Calculated properties

trigonal SnAgPdSb (space group P3m1) by PET-MAD-S 1.6 (machine-learned potential) (remark: without LO-TO splitting) → highest zone-center phonon 189 cm⁻¹
CdAs2O6 (space group P-31m), at 1.5 GPa by DFT (PBEsol) → calculated band gap 2.06 eV